Au4CuGa in Cmmm, (100) surface, 8.3 Å film / vdW-DF3-opt2 / density of states within about 0.2 eV of the Fermi level: 0.289 states/eV per atom
orthorhombic InAg3 (001) surface in Pmmn, 15.3 Å thick film / r²SCAN / density of states within about 0.2 eV of the Fermi level: 0.262 states/eV per atom
orthorhombic Cu3NiPt in Imm2 / LDA / density of states within about 0.2 eV of the Fermi level: 0.684 states/eV per atom
TaWAu in P4/nmm / r²SCAN / density of states within about 0.2 eV of the Fermi level: 0.680 states/eV per atom